DFT results

formula  case  theory  remark  vibrational frequency of C in the fixed host (lowest of three modes) [cm⁻¹]  vibrational frequency of C in the fixed host (middle of three modes) [cm⁻¹]  vibrational frequency of C in the fixed host (highest of three modes) [cm⁻¹]
an extra C atom in amorphous Ti47N33O20  in one cell, at the most stable site, with nearby atoms Ti 2.04, Ti 2.11, Ti 2.12, Ti 2.18, Ti 2.21, Ti 2.24 Å away  DFT-r2SCAN  a most stable site has a host atom moved to another place, and a lower one may have been missed; a learned potential made the glass  489  569  677